1. SrCuInS3 (space group Cmcm), I substituting for S (5-fold site), 1 in 18: DFT (LDA) (remark: doubtful: it includes the strain energy of another functional's geometry) substitution energy E_sub 0.65 eV
2. Ag5Al (space group Pmmn), neutral Ag vacancy (site 2 of 3), 24-atom host supercell, Al-rich regime: PET-OMAD-S (machine-learned potential) ΔEf 0.83 eV
3. LuSF (space group R-3m), (11-20) surface, 3.9 Å film: PET-OMat-S (machine-learned potential) E_surf 0.43 J m⁻²
4. MgHf2Ga9 (space group P4/mmm): DFT-PBEsol electronic DOS in a window of about ±0.4 eV centered on the Fermi energy 0.407 states/eV per atom
5. Ga2S2Te (space group I41md), Hf substituting for Ga, 1 in 16: r2SCAN0 calculated widest DOS gap near the Fermi level EF 1.951 eV, calculated occupied-unoccupied gap 1.637 eV, total magnetization of the cell 1 Bohr magnetons, largest on-site spin moment 0.551 Bohr magnetons
6. beta-Lu2Si2O7, Ta-for-Lu substitution, 1 out of 6: DFT-PBEsol substitution energy E_sub 5.78 eV
7. Nb3W4Mo (space group P4/mmm), neutral W-on-Nb antisite (site 1 of 2), 32-atom cell, from the pure elements: DFT-PBEsol ΔEf -0.06 eV
8. fluorite-type AuAl2, Si-for-Al substitution, 1 out of 16: hybrid DFT (HSE06) electronic DOS in a window of about ±0.4 eV centered on the Fermi energy 0.233 states/eV per atom